Relaxed structures from a DFT study of interstitial O near the interface of ZrO2/SiO2 on Si(001)

They can include metastable forms and reference structures, such as a clean host or a free molecule. Learned potentials proposed many of the starting structures, and made any amorphous part.

A periodic cell (H4O131Si122Zr33, charge -2), relaxed in r2SCAN:
290
Lattice="10.8885 0 0 0 10.8885 0 1.0815 -0.3679 38.1182" pbc="T T T"
O 2.908 2.729 0.186
O 8.367 8.116 0.241
Si 4.079 3.865 0.303
Si 9.506 9.278 0.28
Si 1.64 1.736 0.442
Si 2.046 7.043 0.383
Si 4.156 9.378 0.426
Si 7.245 6.977 0.525
Si 7.559 1.805 0.577
Si 9.24 3.582 0.621
Si 2.885 0.05 1.621
Si 0.298 8.158 1.551
Si 8.538 0.031 1.73
Si 5.731 2.794 1.666
Si 3.08 5.47 1.737
Si 8.367 5.388 1.812
Si 5.686 8.204 1.769
Si 0.156 2.771 1.879
Si 4.335 1.379 2.982
Si 9.848 6.799 3.006
Si 1.592 9.531 3.01
Si 1.623 4.161 3.089
Si 4.399 6.805 3.146
Si 7.095 9.581 3.064
Si 9.842 1.297 3.213
Si 6.989 4.108 3.174
Si 5.693 0.035 4.397
Si 2.996 2.739 4.387
Si 2.975 8.194 4.401
Si 8.47 8.17 4.38
Si 8.412 2.712 4.455
Si 0.279 5.497 4.452
Si 5.71 5.471 4.549
Si 0.323 10.838 4.505
Si 1.678 1.371 5.8
Si 7.049 1.368 5.795
Si 4.322 4.078 5.815
Si 9.803 4.094 5.785
Si 1.637 6.847 5.796
Si 7.129 6.838 5.816
Si 4.354 9.545 5.775
Si 9.806 9.497 5.808
Si 8.436 0.003 7.12
Si 0.287 2.731 7.139
Si 2.984 5.473 7.144
Si 5.736 8.195 7.147
Si 3.025 0.019 7.174
Si 5.71 2.73 7.156
Si 8.468 5.452 7.175
Si 0.28 8.16 7.179
Si 4.392 1.375 8.543
Si 9.796 1.36 8.485
Si 1.64 4.113 8.498
Si 7.081 4.08 8.51
Si 4.373 6.809 8.5
Si 1.651 9.525 8.515
Si 7.104 9.554 8.508
Si 9.823 6.805 8.553
Si 11.142 -0.018 9.839
Si 3.034 2.787 9.847
Si 5.773 0.017 9.889
Si 8.431 2.702 9.864
Si 0.294 5.436 9.897
Si 5.734 5.45 9.867
Si 3.035 8.176 9.874
Si 8.45 8.194 9.877
Si 1.648 1.379 11.088
Si 9.776 4.072 11.207
Si 1.676 6.808 11.233
Si 7.074 6.836 11.214
Si 4.441 9.521 11.228
Si 7.113 1.35 11.302
Si 4.406 4.105 11.275
Si 9.793 9.541 11.276
Si 3.057 0.086 12.419
Si 11.145 2.636 12.46
Si 8.431 5.484 12.543
Si 3.069 5.51 12.624
Si 11.201 8.172 12.579
Si 8.425 -0.041 12.717
Si 5.768 2.735 12.658
Si 5.772 8.161 12.668
Si 1.644 4.02 13.712
Si 1.761 9.594 13.755
Si 4.383 1.31 13.943
Si 9.828 6.807 13.922
Si 9.856 1.326 13.97
Si 7.112 4.16 13.975
Si 4.355 6.888 14.105
Si 7.11 9.467 14.177
Si 2.711 2.485 15.09
Si 11.07 5.193 15.056
Si 0.625 0.145 15.183
Si 8.794 3.032 15.171
Si 3.401 8.787 15.225
Si 5.214 10.407 15.249
Si 5.942 5.701 15.38
Si 8.335 7.806 15.475
O 1.652 1.346 15.589
O 9.984 4.085 15.608
O 7.132 6.751 15.773
H 1.005 5.832 16.106
O 8.063 2.401 16.407
O 3.115 3.257 16.448
H 5.473 -0.051 16.649
O 11.297 10.191 16.571
O 2.659 8.711 16.703
O 5.268 5.266 16.782
O 9.053 8.018 16.931
Si 1.387 9.307 17.548
O 10.12 5.745 17.806
O 6.278 3.127 17.85
Si 2.603 3.293 17.995
O 7.915 0.723 18.102
Si 7.795 2.423 18.089
O 1.075 3.854 18.058
Si 9.967 7.325 18.104
O 0.52 8.06 18.086
Si 5.365 4.396 18.164
O 9.223 3.313 18.385
O 2.645 1.805 18.604
Si 10.461 4.326 18.559
O 3.819 4.147 18.667
O 1.945 10.187 18.776
O 6.098 5.279 19.315
Si 2.009 0.706 19.597
O 9.304 7.458 19.57
Si 7.652 0.619 19.702
O 11.378 1.188 19.934
O 7.414 2.214 19.854
O 10.631 4.665 20.132
O 6.5 10.407 20.072
O 9.007 0.233 20.517
Si 6.278 5.173 20.914
O 2.846 0.59 20.962
Si 10.292 0.978 21.101
Si 9.4 7.814 21.149
O 5.252 4.048 21.524
O 7.789 4.853 21.453
O 10.419 8.96 21.456
O 6.003 6.575 21.648
O 7.883 8.118 21.631
Zr 6.198 9.268 21.628
O 3.329 5.829 21.743
Zr 9.766 4.432 21.839
O 9.964 2.384 21.915
O 1.663 7.777 22.137
O 4.245 8.435 22.12
O 9.645 6.577 22.238
O 2.846 3.19 22.279
Si 3.897 4.411 22.309
O 10.92 0.252 22.411
Si 3.135 7.284 22.426
O 7.45 10.356 22.726
O 4.976 -0.19 22.799
Zr 3.201 1.062 22.87
Zr 7.539 6.524 23.142
Zr 11.536 9.212 23.116
O 11.294 4.737 23.18
O 2.452 10.029 23.457
O 1.535 1.816 23.812
Zr 6.564 0.762 23.865
O 4.911 2.12 23.877
Zr 10.373 1.54 24.018
O 8.304 2.047 24.045
O 3.817 4.672 23.954
O 8.841 4.802 23.984
O 6.427 5.015 23.976
O 3.316 7.249 24.128
O 5.914 7.662 24.114
Zr 4.324 9.25 24.236
Zr 1.848 3.813 24.252
Zr 10.359 6.043 24.702
O 11.414 7.851 24.7
O 8.626 7.393 24.757
O 10.572 -0.239 24.873
Zr 7.489 3.639 25.131
Zr 5.038 6.036 25.08
O 6.022 10.146 25.166
O 3.605 0.403 25.25
O 10.93 3.075 25.362
O 1.308 5.493 25.519
O 6.617 1.647 25.834
Zr 4.528 2.265 25.914
O 2.665 3.04 26.034
O 5.578 4.063 26.118
Zr 2.056 7.319 26.092
O 3.628 8.767 26.147
O 6.631 6.318 26.491
O 9.735 6.042 26.634
O 3.696 6.058 26.632
O 8.503 9.787 26.596
Zr 8.243 7.597 26.757
Zr 10.428 10.411 26.902
Zr 6.709 -0.224 27.015
O 1.216 9.141 26.997
Zr 2.971 10.493 27.017
O 1.388 0.796 27.069
O 7.969 3.77 27.073
O 9.851 1.47 27.198
Zr 0.872 2.743 27.232
O 4.683 0.858 27.552
O 6.451 8.788 27.757
Zr 6.451 4.909 28.019
O 9.933 8.012 28.069
O 1.753 6.831 28.174
O 10.36 3.958 28.34
O 7.254 1.102 28.472
O 2.199 3.766 28.468
Zr 8.851 2.524 28.567
O 4.848 3.62 28.599
Zr 3.276 5.487 28.599
O 8.001 6.184 28.672
Zr 9.933 5.934 28.798
O 5.142 6.363 29.023
O 2.757 9.629 29.012
Zr 11.675 8.557 29.111
O 10.557 10.359 29.065
Zr 5.557 1.87 29.397
O 11.725 1.902 29.579
O 7.242 3.481 29.6
Zr 5.756 8.28 29.575
O 5.353 10.441 29.855
O 3.675 1.479 30.101
O 10.952 7.028 30.277
Zr 2.314 2.974 30.37
O 9.206 1.885 30.5
O 2.821 5.137 30.536
O 7.368 8.187 30.608
Zr 3.527 10.312 30.686
Zr 10.845 0.509 30.778
O 9.511 4.64 30.962
O 4.388 8.444 31.122
O 0.971 9.398 31.061
O 5.821 2.485 31.466
Zr 7.895 3.258 31.586
O 1.91 0.892 31.841
O 1.036 3.693 31.885
Si 10.555 4.512 32.165
Si 7.675 8.433 32.167
O 3.506 3.417 32.257
O 7.053 4.967 32.293
Zr 11.137 7.916 32.307
O 9.841 0.065 32.501
O 2.383 7.24 32.479
O 9.14 7.906 32.474
O 7.398 9.983 32.529
Zr 2.492 5.206 32.638
Si 4.808 2.616 32.727
O 11.198 5.849 32.796
O 7.8 1.736 32.884
O 3.188 9.865 32.933
O 6.488 7.616 33.015
Si 8.371 0.258 33.135
Si 2.723 0.503 33.202
O 4.227 1.162 33.166
O 4.72 5.955 33.206
Zr 4.057 7.986 33.182
O 9.777 3.613 33.317
Si 6.364 5.959 33.324
O 5.432 3.336 34.063
O 11.211 8.721 34.151
O 1.915 0.792 34.545
O 2.385 5.211 34.627
O 7.191 5.84 34.736
O 8.24 0.066 34.767
Si 9.992 3.454 34.953
O 3.387 7.627 35.06
O 11.511 2.896 35.326
O 8.804 2.517 35.501
O 9.643 4.92 35.537
O 9.255 7.48 35.474
O 3.487 2.565 35.575
Si 5.114 2.816 35.58
Si 10.757 8.145 35.57
Si 1.961 1.967 35.661
Si 8.489 6.068 35.688
Si 2.417 6.454 35.65
Si 7.814 1.254 35.768
O 6.202 1.592 35.755
O 11.806 6.986 35.99
O 5.456 3.828 36.824
O 10.814 9.245 36.807
O 1.889 1.269 37.132
O 2.872 5.875 37.113
O 7.87 6.011 37.197
O 8.165 0.778 37.271
H 5.891 9.576 37.334
H 10.826 3.654 37.426
O 4.164 7.866 38.075

A periodic cell (H4O131Si122Zr33, charge +1, net moment 1 μB), relaxed in r2SCAN:
290
Lattice="10.8885 0 0 0 10.8885 0 1.0815 -0.3679 38.1182" pbc="T T T"
O 2.857 2.759 0.181
O 8.32 8.14 0.236
Si 4.043 3.877 0.277
Si 9.467 9.29 0.266
Si 1.598 1.753 0.421
Si 2.01 7.058 0.379
Si 4.107 9.407 0.407
Si 7.208 6.987 0.497
Si 7.525 1.819 0.563
Si 9.197 3.604 0.599
Si 2.838 0.073 1.619
Si 0.25 8.167 1.557
Si 8.494 0.047 1.728
Si 5.686 2.803 1.657
Si 3.042 5.483 1.734
Si 5.638 8.221 1.744
Si 8.322 5.404 1.804
Si 0.106 2.789 1.864
Si 4.279 1.404 2.974
Si 9.79 6.818 3.001
Si 1.534 9.558 3
Si 7.038 9.599 3.044
Si 1.569 4.182 3.071
Si 4.347 6.836 3.129
Si 9.787 1.324 3.203
Si 6.932 4.129 3.157
Si 5.635 0.056 4.391
Si 2.936 2.763 4.385
Si 2.915 8.219 4.396
Si 8.407 8.195 4.377
Si 0.262 -0.025 4.501
Si 8.349 2.736 4.451
Si 0.221 5.515 4.45
Si 5.65 5.495 4.534
Si 1.608 1.4 5.792
Si 6.981 1.393 5.789
Si 4.258 4.114 5.801
Si 9.736 4.119 5.777
Si 1.571 6.877 5.789
Si 7.056 6.865 5.801
Si 9.738 9.528 5.8
Si 4.287 9.573 5.765
Si 8.363 0.028 7.124
Si 0.212 2.753 7.139
Si 2.917 5.504 7.141
Si 5.659 8.217 7.144
Si 2.952 0.048 7.169
Si 5.636 2.765 7.15
Si 8.394 5.484 7.162
Si 0.206 8.194 7.177
Si 4.309 1.411 8.528
Si 9.718 1.388 8.49
Si 1.561 4.147 8.483
Si 7.008 4.12 8.497
Si 4.293 6.843 8.505
Si 9.735 6.845 8.539
Si 1.573 9.564 8.514
Si 7.022 9.575 8.5
Si 2.932 2.813 9.843
Si 11.054 0.009 9.861
Si 5.686 0.051 9.867
Si 8.352 2.746 9.863
Si 5.664 5.484 9.869
Si 11.097 5.477 9.874
Si 2.946 8.216 9.882
Si 8.363 8.22 9.888
Si 1.548 1.417 11.109
Si 4.314 4.135 11.245
Si 9.708 4.118 11.194
Si 1.558 6.859 11.224
Si 6.99 6.867 11.235
Si 4.358 9.566 11.217
Si 7.028 1.378 11.269
Si 9.699 9.567 11.295
Si 2.957 0.116 12.432
Si 11.043 2.7 12.504
Si 5.63 2.708 12.62
Si 2.971 5.543 12.578
Si 8.378 5.514 12.562
Si 11.068 8.175 12.63
Si 8.336 0.036 12.725
Si 5.699 8.227 12.673
Si 1.578 4.085 13.714
Si 1.63 9.637 13.75
Si 7.005 4.127 13.858
Si 4.267 1.332 13.973
Si 9.733 1.413 13.993
Si 9.714 6.809 14.028
Si 4.163 7.019 13.988
Si 7.018 9.561 14.174
Si 2.628 2.559 15.116
Si 11.05 5.218 15.131
Si 0.513 0.25 15.221
Si 3.254 8.816 15.269
Si 5.096 10.43 15.285
Si 8.196 7.918 15.513
O 1.571 1.416 15.624
Si 8.553 3.538 15.611
O 10.137 3.951 15.691
O 6.8 7.054 15.65
Si 6.534 5.453 15.776
H 0.954 5.883 16.192
O 7.918 4.865 16.43
O 3.042 3.352 16.464
O 8.152 2.295 16.59
O 11.177 10.269 16.586
H 5.369 -0.021 16.683
O 2.439 8.646 16.695
O 5.306 5.242 16.808
O 8.843 8.035 17.019
Si 1.249 9.368 17.568
Si 2.574 3.378 18.021
O 1.055 3.959 18.137
O 10.079 5.902 18.052
Si 7.868 2.662 18.161
O 11.178 8.266 18.239
O 6.383 3.326 18.26
Si 5.326 4.55 18.282
Si 9.764 7.476 18.259
O 2.67 1.885 18.604
O 9.225 3.461 18.622
O 3.789 4.228 18.703
Si 10.506 4.485 18.738
O 1.971 10.252 18.7
O 7.651 1.314 18.981
O 5.957 5.545 19.39
Si 2.073 0.738 19.563
O 9.008 7.712 19.694
O 0.565 1.219 19.943
O 6.693 10.008 20.049
Si 7.592 0.456 20.336
O 10.764 4.746 20.299
O 9.167 0.142 20.622
O 2.959 0.535 20.89
Si 6.409 5.145 20.903
Si 10.437 0.964 21.154
O 7.857 4.493 21.153
Si 9.22 7.963 21.295
Zr 5.994 8.75 21.392
O 5.32 4.092 21.519
O 6.392 6.609 21.611
O 10.418 8.908 21.632
O 7.077 1.185 21.675
O 3.293 5.694 21.768
Zr 9.752 4.418 21.912
O 10.072 2.356 21.965
O 4.141 8.174 21.969
O 9.351 6.557 22.145
O 7.886 8.551 22.117
O 2.875 3.089 22.221
Si 3.928 4.297 22.283
O 1.556 7.593 22.272
O 11.15 0.241 22.421
Si 3.034 7.112 22.484
O 5.364 10.262 22.645
Zr 3.173 0.97 22.825
O 11.333 4.774 23.235
Zr 0.71 9.163 23.215
Zr 7.617 6.601 23.432
O 2.605 9.896 23.375
Zr 6.61 0.824 23.594
O 4.911 1.911 23.668
O 1.656 1.761 23.868
O 3.897 4.515 23.942
O 6.498 4.969 23.944
O 8.893 4.832 24.028
Zr 10.47 1.488 24.069
O 8.446 1.952 24.082
O 5.909 7.585 24.14
O 3.368 7.137 24.151
Zr 4.457 9.16 24.24
Zr 1.883 3.783 24.256
O 11.494 7.785 24.802
O 10.659 10.55 24.847
Zr 10.458 5.976 24.855
O 8.765 7.426 24.889
O 6.273 10.114 24.961
Zr 5.055 5.891 25.105
O 3.749 0.266 25.184
Zr 7.552 3.575 25.153
O 11.008 3.049 25.354
O 6.613 1.641 25.633
O 1.411 5.42 25.594
Zr 4.562 2.172 25.822
O 2.739 2.986 26.023
O 5.623 3.973 26.076
Zr 2.168 7.266 26.155
O 3.752 8.709 26.155
O 6.728 6.239 26.452
O 8.615 9.734 26.63
O 3.791 5.976 26.66
O 9.804 5.957 26.732
Zr 6.821 -0.259 26.858
Zr 8.32 7.561 26.899
Zr 10.536 10.367 26.926
O 1.492 0.747 27.008
O 1.318 9.09 27.018
Zr 3.061 10.429 27.034
O 9.945 1.421 27.15
O 8.029 3.712 27.059
Zr 0.962 2.699 27.264
O 4.743 0.857 27.473
O 6.497 8.8 27.698
Zr 6.526 4.877 28.036
O 10.01 7.935 28.135
O 1.898 6.816 28.211
O 7.295 1.091 28.325
O 10.42 3.891 28.349
O 2.272 3.724 28.474
Zr 8.923 2.443 28.557
O 4.924 3.639 28.618
Zr 3.39 5.429 28.66
O 8.051 6.16 28.698
Zr 9.988 5.844 28.899
O 5.237 6.361 29.014
O 2.844 9.622 29.015
O 10.638 10.311 29.042
Zr 0.875 8.493 29.14
Zr 5.624 1.831 29.363
O 0.887 1.847 29.536
O 7.322 3.424 29.571
Zr 5.8 8.304 29.553
O 5.427 10.472 29.843
O 3.73 1.47 30.045
O 11.063 6.952 30.296
Zr 2.348 2.929 30.381
O 9.254 1.825 30.478
O 2.875 5.087 30.552
O 7.421 8.2 30.56
Zr 3.604 10.324 30.695
Zr 10.9 0.458 30.778
O 9.569 4.627 30.928
O 4.453 8.452 31.1
O 1.003 9.359 31.06
O 5.864 2.46 31.432
Zr 7.936 3.217 31.583
O 1.965 0.869 31.805
O 1.064 3.657 31.882
Si 7.721 8.396 32.134
Si 10.592 4.491 32.159
O 3.533 3.364 32.252
O 7.084 4.923 32.259
Zr 11.184 7.88 32.329
O 9.184 7.85 32.422
O 9.886 0.037 32.489
O 2.432 7.199 32.461
O 7.45 9.938 32.523
Si 4.852 2.574 32.701
Zr 2.538 5.164 32.661
O 11.238 5.814 32.812
O 7.831 1.691 32.854
O 3.203 9.829 32.911
O 6.524 7.57 32.955
Si 8.413 0.219 33.129
O 4.275 1.106 33.112
Si 2.759 0.472 33.187
O 4.748 5.919 33.184
Zr 4.094 7.955 33.174
O 9.772 3.596 33.281
Si 6.395 5.921 33.289
O 5.461 3.299 34.037
O 11.225 8.717 34.145
O 1.933 0.778 34.511
O 2.414 5.191 34.637
O 7.212 5.815 34.703
O 8.269 0.047 34.759
Si 9.993 3.437 34.927
O 3.417 7.605 35.042
O 11.515 2.882 35.284
O 3.497 2.54 35.539
O 8.802 2.506 35.471
O 9.656 4.907 35.506
O 9.268 7.466 35.453
Si 1.964 1.957 35.628
Si 5.124 2.792 35.556
Si 2.434 6.447 35.647
Si 10.764 8.138 35.564
Si 7.821 1.238 35.75
O 6.208 1.568 35.737
Si 8.502 6.053 35.663
O 11.825 6.988 35.975
O 5.446 3.811 36.801
O 10.805 9.239 36.799
O 1.871 1.271 37.103
O 2.87 5.874 37.116
O 7.87 6.002 37.168
O 8.162 0.777 37.259
H 5.83 9.607 37.312
H 10.786 3.673 37.404
O 4.103 7.899 38.075

A periodic cell (H4O131Si122Zr33, charge -1, net moment 1 μB), relaxed in r2SCAN:
290
Lattice="10.8885 0 0 0 10.8885 0 1.0815 -0.3679 38.1182" pbc="T T T"
O 2.858 2.748 0.142
O 8.319 8.13 0.199
Si 4.041 3.869 0.296
Si 9.464 9.285 0.286
Si 1.602 1.746 0.434
Si 2.006 7.058 0.403
Si 4.102 9.396 0.424
Si 7.206 6.987 0.513
Si 7.519 1.812 0.587
Si 9.189 3.593 0.616
Si 2.834 0.065 1.624
Si 0.245 8.164 1.56
Si 8.49 0.037 1.734
Si 5.679 2.796 1.662
Si 3.039 5.476 1.736
Si 8.317 5.402 1.807
Si 5.636 8.213 1.753
Si 0.11 2.782 1.865
Si 4.276 1.396 2.987
Si 9.787 6.813 3.014
Si 1.533 9.55 3.011
Si 1.567 4.176 3.085
Si 4.346 6.824 3.141
Si 7.035 9.592 3.06
Si 9.79 1.316 3.209
Si 6.93 4.123 3.165
Si 5.632 0.048 4.398
Si 8.35 2.729 4.45
Si 2.933 2.757 4.39
Si 2.915 8.21 4.399
Si 8.405 8.188 4.383
Si 0.262 -0.032 4.506
Si 0.221 5.511 4.455
Si 5.65 5.486 4.541
Si 1.608 1.393 5.802
Si 6.982 1.389 5.795
Si 4.256 4.104 5.812
Si 9.733 4.114 5.784
Si 1.57 6.871 5.799
Si 7.055 6.858 5.812
Si 9.737 9.522 5.809
Si 4.284 9.565 5.777
Si 8.364 0.024 7.125
Si 0.208 2.747 7.141
Si 2.916 5.495 7.145
Si 5.659 8.212 7.148
Si 2.951 0.041 7.175
Si 5.636 2.754 7.155
Si 8.394 5.479 7.168
Si 0.207 8.187 7.183
Si 4.308 1.405 8.541
Si 9.718 1.38 8.499
Si 1.555 4.14 8.488
Si 7.008 4.111 8.505
Si 4.292 6.835 8.512
Si 9.732 6.84 8.549
Si 1.571 9.559 8.524
Si 7.023 9.574 8.506
Si 2.927 2.805 9.842
Si 5.689 0.041 9.877
Si 11.056 0.002 9.867
Si 8.352 2.739 9.867
Si 5.663 5.476 9.87
Si 11.094 5.47 9.877
Si 2.947 8.208 9.884
Si 8.366 8.225 9.891
Si 1.54 1.42 11.12
Si 4.295 4.139 11.243
Si 9.713 4.104 11.205
Si 1.558 6.848 11.225
Si 6.992 6.866 11.233
Si 4.363 9.552 11.23
Si 7.032 1.371 11.283
Si 9.691 9.576 11.313
Si 2.955 0.102 12.421
Si 11.031 2.675 12.515
Si 8.371 5.507 12.548
Si 5.625 2.722 12.602
Si 2.979 5.563 12.584
Si 11.078 8.178 12.621
Si 8.364 0.06 12.75
Si 5.682 8.19 12.686
Si 1.577 4.085 13.695
Si 1.629 9.641 13.763
Si 7.007 4.124 13.852
Si 4.272 1.327 13.953
Si 9.721 6.798 14.013
Si 9.677 1.496 14.084
Si 4.239 6.92 14.057
Si 7.024 9.548 14.153
Si 2.626 2.551 15.085
Si 11.046 5.204 15.12
Si 0.503 0.256 15.173
Si 3.264 8.773 15.208
Si 5.089 10.404 15.246
Si 8.601 3.388 15.503
Si 8.213 7.916 15.495
O 1.575 1.414 15.617
O 10.15 3.968 15.747
O 6.864 7.016 15.726
Si 6.566 5.411 15.753
H 0.956 5.903 16.16
O 3.049 3.344 16.446
O 7.902 4.723 16.403
O 8.155 2.229 16.603
O 11.192 10.284 16.575
H 5.345 -0.045 16.65
O 2.466 8.643 16.675
O 5.327 5.225 16.803
O 8.88 8.085 17.008
Si 1.276 9.376 17.518
Si 2.58 3.391 17.989
Si 7.872 2.684 18.126
O 1.064 3.974 18.137
O 10.079 5.931 18.051
Si 9.791 7.512 18.228
O 11.211 8.286 18.246
O 6.377 3.313 18.311
Si 5.331 4.546 18.261
O 2.669 1.907 18.61
O 9.223 3.481 18.635
O 3.791 4.234 18.696
Si 10.502 4.5 18.69
O 1.994 10.253 18.682
O 7.698 1.35 19.008
O 5.947 5.547 19.391
Si 2.071 0.738 19.524
O 9.037 7.738 19.689
O 11.446 1.204 19.927
O 6.699 10.039 20.06
Si 7.6 0.49 20.338
O 10.761 4.758 20.273
O 9.157 0.143 20.687
O 2.947 0.547 20.876
Si 6.395 5.142 20.891
Si 10.451 0.967 21.151
O 7.847 4.512 21.19
Si 9.225 7.968 21.284
Zr 5.997 8.749 21.357
O 5.312 4.088 21.526
O 6.366 6.604 21.616
O 7.063 1.215 21.679
O 10.399 8.924 21.679
O 3.289 5.704 21.774
Zr 9.764 4.428 21.87
O 10.09 2.36 21.972
O 4.147 8.185 21.999
O 9.362 6.563 22.145
O 7.873 8.535 22.101
O 2.854 3.104 22.22
Si 3.919 4.302 22.278
O 1.557 7.607 22.278
O 11.196 0.26 22.416
Si 3.034 7.12 22.491
O 5.391 10.246 22.637
Zr 3.146 0.978 22.794
O 11.328 4.78 23.234
Zr 0.715 9.178 23.224
Zr 7.611 6.583 23.406
O 2.617 9.908 23.381
Zr 6.603 0.829 23.579
O 4.891 1.9 23.657
O 1.66 1.775 23.885
O 3.893 4.513 23.942
O 8.888 4.835 24.034
O 6.491 4.959 23.952
Zr 10.472 1.504 24.055
O 8.446 1.952 24.086
O 3.363 7.135 24.159
O 5.91 7.571 24.157
Zr 4.469 9.157 24.228
Zr 1.878 3.794 24.256
Zr 10.45 5.987 24.84
O 11.489 7.797 24.808
O 10.657 10.565 24.843
O 8.749 7.424 24.88
O 6.272 10.115 24.96
Zr 5.053 5.889 25.109
O 3.752 0.265 25.205
Zr 7.555 3.577 25.152
O 11.002 3.053 25.359
O 6.604 1.646 25.624
O 1.401 5.429 25.592
Zr 4.553 2.17 25.808
O 2.736 2.998 26.03
O 5.621 3.973 26.088
Zr 2.165 7.271 26.155
O 3.749 8.71 26.153
O 6.721 6.244 26.463
O 8.616 9.739 26.627
O 3.784 5.977 26.663
O 9.798 5.967 26.725
Zr 6.822 -0.248 26.85
Zr 8.317 7.562 26.887
Zr 10.538 10.373 26.923
O 1.495 0.75 27.012
O 1.319 9.096 27.022
Zr 3.067 10.43 27.036
O 8.027 3.716 27.062
O 9.946 1.425 27.158
Zr 0.963 2.703 27.265
O 4.743 0.872 27.479
O 6.489 8.817 27.699
Zr 6.524 4.88 28.039
O 10.008 7.942 28.131
O 1.896 6.823 28.212
O 7.295 1.1 28.323
O 10.419 3.9 28.346
O 2.267 3.733 28.477
Zr 8.924 2.451 28.561
O 4.919 3.655 28.635
Zr 3.389 5.435 28.666
O 8.051 6.164 28.699
Zr 9.988 5.852 28.896
O 5.235 6.374 29.016
O 2.846 9.625 29.024
O 10.637 10.317 29.042
Zr 0.871 8.499 29.144
Zr 5.622 1.838 29.365
O 0.885 1.854 29.537
O 7.321 3.429 29.573
Zr 5.794 8.316 29.553
O 5.429 10.488 29.852
O 3.725 1.479 30.042
O 11.061 6.956 30.292
Zr 2.346 2.938 30.384
O 9.254 1.83 30.477
O 2.871 5.093 30.554
O 7.414 8.206 30.558
Zr 3.604 10.334 30.704
Zr 10.899 0.463 30.781
O 9.569 4.632 30.925
O 4.454 8.464 31.102
O 0.993 9.364 31.064
O 5.858 2.472 31.432
Zr 7.933 3.225 31.59
O 1.961 0.872 31.803
O 1.059 3.66 31.883
Si 7.718 8.397 32.133
Si 10.587 4.494 32.161
O 3.53 3.369 32.252
O 7.078 4.931 32.255
Zr 11.183 7.887 32.345
O 9.182 7.85 32.41
O 9.881 0.044 32.488
O 2.43 7.204 32.46
O 7.451 9.94 32.521
Si 4.849 2.58 32.707
Zr 2.534 5.167 32.673
O 7.824 1.69 32.84
O 11.235 5.818 32.81
O 3.194 9.832 32.91
O 6.522 7.574 32.954
Si 8.409 0.223 33.134
O 4.272 1.104 33.093
Si 2.753 0.477 33.19
O 4.746 5.924 33.182
Zr 4.089 7.958 33.187
O 9.763 3.6 33.277
Si 6.393 5.924 33.295
O 5.458 3.301 34.039
O 11.207 8.728 34.146
O 1.926 0.782 34.508
O 2.419 5.202 34.638
O 7.21 5.816 34.701
O 8.261 0.053 34.757
Si 9.988 3.439 34.933
O 3.41 7.608 35.037
O 11.513 2.884 35.267
O 9.259 7.469 35.435
O 3.491 2.543 35.514
O 8.791 2.506 35.452
O 9.65 4.913 35.496
Si 1.961 1.957 35.638
Si 5.12 2.795 35.57
Si 10.75 8.147 35.576
O 6.202 1.565 35.724
Si 8.496 6.058 35.677
Si 2.428 6.452 35.664
Si 7.815 1.239 35.764
O 11.813 6.986 35.947
O 5.445 3.812 36.803
O 10.803 9.24 36.803
O 1.871 1.268 37.1
O 2.858 5.881 37.121
O 7.863 6.004 37.17
O 8.165 0.782 37.261
H 5.826 9.595 37.325
H 10.755 3.64 37.403
O 4.101 7.891 38.065
